Calculations on ordered Cs0.5Na0.5MgSb [P4mm] with DFT (r2SCAN) yield a mean electronic relative permittivity of 6.711 and a long-wavelength refractive index (mean over directions) of 2.591. With DFT (PBEsol), we obtain for AgGe2Pt7 [Cm] (remark: without LO-TO splitting) a top optical phonon of 261 cm-1. Calculations on Al2As2Cs2S [C2/m] with DFT (PBEsol) yield a static permittivity of 11.1. With r2SCAN+D4, we obtain for delafossite AgAlO2 [R-3m] (biaxially strained by +2.4% in the (10-10) plane, cell otherwise fixed) a lowest optical phonon at the zone centre (negative if imaginary) of 98.60 cm⁻¹, a mean electronic relative permittivity of 5.368 and a long-wavelength refractive index (mean over directions) of 2.317. With DFT (PBEsol), we obtain for MoPdZn2 [P4/mmm] a volume of 14.0 Å³/atom. With hybrid DFT (HSE06), we obtain for AgBiCr2F8 [I422] a volume of 14.4 Å³/atom. With hybrid DFT (HSE06), we obtain for ordered Sn1.5Si1.5C [P3m1] a density of states within about 0.2 eV of the Fermi level of 0.274 states/eV per atom. With r2SCAN+D4, we obtain for Cs3HO4Se [P-43m] a static permittivity of 6.4. Calculations on PtS3TeZr [P3m1] with HSE06+D3(BJ) yield a calculated smallest direct gap of 0.871 eV. Calculations on AgBa2I6Tl [R3] with PBEsol+D3 (remark: doubtful) yield a mean electron mass of 0.69 m_e. Calculations on Au2InSb [Pm] (-1.5% uniaxial deformation along [010]) with MACE-MPA-0 (machine-learned potential) (remark: without LO-TO splitting) yield a top optical phonon of 125 cm-1. Calculations on MoNb [Cmmm] with DFT (r2SCAN) yield a density of states within about 0.2 eV of the Fermi level of 0.620 states/eV per atom, a mean Fermi velocity of 7.674 10⁵ m/s, a shear modulus (Hill average) of 72.10 GPa, a Young's modulus (Hill average) of 195.4 GPa, an energy relative to the CsCl type structure of 48.98 meV/atom and a Poisson's ratio (Hill average) of 0.355.